Calculated properties

| Compound | Space group | Theory | Result |
|---|---|---|---|
| InGa₂AlSb₄ | P3m1 | PET-MAD-S 1.6 (machine-learned potential) | elastic stiffness constant C44 21.17 GPa; Poisson's ratio from the Hill-averaged bulk and shear moduli 0.266; hardness (Vickers, empirical estimate) 3.960 GPa; isotropic aggregate VP 3.968 km/s; transverse wave speed cT in a polycrystalline solid 2.241 km/s; θD from the mean sound velocity 237.4 K |
| Ti3Ge | I4/mmm | PET-OMat-S (machine-learned potential) | elastic stiffness constant C44 71.15 GPa; Poisson's ratio from the Hill-averaged bulk and shear moduli 0.307 |
| MoMnFeAl | P4mm | MACE-MPA-0 (machine-learned potential) | elastic stiffness constant C44 114.2 GPa; Poisson's ratio from the Hill-averaged bulk and shear moduli 0.252; isotropic aggregate VP 6.147 km/s; transverse wave speed cT in a polycrystalline solid 3.538 km/s; θD from the mean sound velocity 500.7 K |
| LiCuTe | F-43m | SG4 | elastic stiffness constant C44 29.65 GPa; Poisson's ratio from the Hill-averaged bulk and shear moduli 0.314; isotropic aggregate VP 3.849 km/s; transverse wave speed cT in a polycrystalline solid 2.005 km/s; θD from the mean sound velocity 249.1 K |
| Cd₃Hg₃S₂Se₄ | P3m1 | PET-OMat-S (machine-learned potential) | elastic stiffness constant C44 13.28 GPa; Poisson's ratio from the Hill-averaged bulk and shear moduli 0.350; isotropic aggregate VP 3.228 km/s; transverse wave speed cT in a polycrystalline solid 1.549 km/s; θD from the mean sound velocity 168.6 K |
| RbLiTeI₆ | P312 | PET-MAD-S 1.6 (machine-learned potential) | elastic stiffness constant C44 6.93 GPa; Poisson's ratio from the Hill-averaged bulk and shear moduli 0.238; isotropic aggregate VP 2.246 km/s; transverse wave speed cT in a polycrystalline solid 1.317 km/s; θD from the mean sound velocity 120.5 K |
| InAl₃Sb₃As | P3m1 | PET-OMat-S (machine-learned potential) | elastic stiffness constant C44 22.29 GPa; Poisson's ratio from the Hill-averaged bulk and shear moduli 0.277; hardness (Vickers, empirical estimate) 3.767 GPa; isotropic aggregate VP 4.287 km/s; transverse wave speed cT in a polycrystalline solid 2.379 km/s; θD from the mean sound velocity 254.1 K |
| Tl₂Ga₂STe₃ | P3m1 | r2SCAN+D3(BJ) | elastic stiffness constant C44 8.00 GPa; Poisson's ratio from the Hill-averaged bulk and shear moduli 0.261 |
| YZnGa₂Al₄ | P4/mmm | MACE-MPA-0 (machine-learned potential) | elastic stiffness constant C44 30.71 GPa; Poisson's ratio from the Hill-averaged bulk and shear moduli 0.326; isotropic aggregate VP 4.940 km/s; transverse wave speed cT in a polycrystalline solid 2.513 km/s; θD from the mean sound velocity 316.3 K |
| CaB₂SiO₆ | R-3 | PET-MAD-S 1.6 (machine-learned potential) | elastic stiffness constant C44 53.38 GPa; Poisson's ratio from the Hill-averaged bulk and shear moduli 0.265; isotropic aggregate VP 8.879 km/s; transverse wave speed cT in a polycrystalline solid 5.019 km/s; θD from the mean sound velocity 786.9 K |
| AlPS₄ | I-4 | PET-OMAD-S+D3(BJ) (machine-learned potential) | elastic stiffness constant C44 35.42 GPa; Poisson's ratio from the Hill-averaged bulk and shear moduli 0.258; isotropic aggregate VP 4.508 km/s; transverse wave speed cT in a polycrystalline solid 2.575 km/s; θD from the mean sound velocity 311.5 K |
| YRhP | P-62m | PET-OMat-S (machine-learned potential) | elastic stiffness constant C44 72.51 GPa; Poisson's ratio from the Hill-averaged bulk and shear moduli 0.327; isotropic aggregate VP 5.292 km/s; transverse wave speed cT in a polycrystalline solid 2.683 km/s; θD from the mean sound velocity 346.7 K |